monoclinic HfZr2GeO8 in Pm, no. 6, Ga substituting for Zr (Ga_{Zr}) (site 1 of 2), 1 in 4 / DFT-PBEsol / total spin moment ms of the cell 1 Bohr magnetons / maximum site-projected spin moment 0.258 Bohr magnetons
trigonal WMoSe2Te2 in P3m1, no. 156, neutral Se-on-Mo antisite defect (Se_{Mo}), 24-atom cell / DFT-r2SCAN (remark: doubtful: the moment doesn't fit the electron count, so bands are partly filled on this k-mesh) / total spin moment ms of the cell 0.850 Bohr magnetons / maximum site-projected spin moment 0.501 Bohr magnetons
rhombohedral SnC in R3m, no. 160, B substituting for C (B_{C}) (site 2 of 5), 20% B / DFT-PBE (remark: doubtful) / total spin moment ms of the cell 0.286 Bohr magnetons / maximum site-projected spin moment 0.102 Bohr magnetons
monoclinic Ga6P5As in Cm, no. 8, neutral Ga vacancy defect (Vac_{Ga}) (site 3 of 6), 36-atom cell / HSE03 (remark: doubtful) / total spin moment ms of the cell 1 Bohr magnetons
ZrSiO4 in F-43m, neutral Si vacancy, 24-atom cell / DFT-PBE / total spin moment ms of the cell 2 Bohr magnetons / maximum site-projected spin moment 0.418 Bohr magnetons
trigonal Sc5InN6 in P-3m1, no. 164, neutral Sc vacancy defect (Vac_{Sc}) (site 1 of 3), 36-atom cell / DFT-PBEsol (remark: doubtful: the moment doesn't fit the electron count, so bands are partly filled on this k-mesh) / total spin moment ms of the cell 1.627 Bohr magnetons / maximum site-projected spin moment 0.299 Bohr magnetons
tetragonal MgTa2O6 in P4_2/mnm, no. 136, Ir substituting for Ta (Ir_{Ta}), 1 in 8 / DFT-PBE / total spin moment ms of the cell 2 Bohr magnetons / maximum site-projected spin moment 1.102 Bohr magnetons
GeSn3O8 in Immm, P substituting for O (site 3 of 3), 1 in 16 / DFT-PBE / total spin moment ms of the cell 0.926 Bohr magnetons / maximum site-projected spin moment 0.348 Bohr magnetons
orthorhombic SnGeO4 in Pmn2_1, no. 31, neutral Sn vacancy defect (Vac_{Sn}), 24-atom cell / DFT-PBEsol / total spin moment ms of the cell 4.001 Bohr magnetons / maximum site-projected spin moment 0.564 Bohr magnetons
orthorhombic GeTiO4 in Cmmm, no. 65, neutral Ti vacancy defect (Vac_{Ti}), 24-atom cell / DFT-PBEsol (remark: doubtful: the moment doesn't fit the electron count, so bands are partly filled on this k-mesh) / total spin moment ms of the cell 3.458 Bohr magnetons / maximum site-projected spin moment 0.577 Bohr magnetons
cubic K4I3Cl in Pm-3m, no. 221, neutral Cl vacancy defect (Vac_{Cl}), 32-atom cell / DFT-PBE (remark: doubtful: the moment doesn't fit the electron count, so bands are partly filled on this k-mesh) / total spin moment ms of the cell 0.750 Bohr magnetons / maximum site-projected spin moment 0.003 Bohr magnetons
trigonal Ga4Al2SbAs5 in P3m1, no. 156, Be substituting for Al (Be_{Al}) (site 2 of 2), 12.5% Be / DFT-PBEsol (remark: doubtful: the moment doesn't fit the electron count, so bands are partly filled on this k-mesh) / total spin moment ms of the cell 0.555 Bohr magnetons / maximum site-projected spin moment 0.045 Bohr magnetons
zinc-blende AlP in F-43m, no. 216, neutral P vacancy defect (Vac_{P}), 54-atom cell / vdW-DF-C09 (remark: doubtful: the moment doesn't fit the electron count, so bands are partly filled on this k-mesh) / total spin moment ms of the cell 0.750 Bohr magnetons / maximum site-projected spin moment 0.107 Bohr magnetons
WMoO6 in P4cc, N substituting for O (next to 1 W), 1 in 24 / DFT-PBE / total spin moment ms of the cell 1 Bohr magnetons / maximum site-projected spin moment 0.441 Bohr magnetons
tetragonal TiNbO4 in P-42_1m, no. 113, neutral Ti-on-Nb antisite defect (Ti_{Nb}), 24-atom cell / DFT-r2SCAN / total spin moment ms of the cell 2.996 Bohr magnetons / maximum site-projected spin moment 0.507 Bohr magnetons
H4PF in P63mc, O substituting for F, 1 in 6 / DFT-PBEsol / total spin moment ms of the cell 1 Bohr magnetons / maximum site-projected spin moment 0.095 Bohr magnetons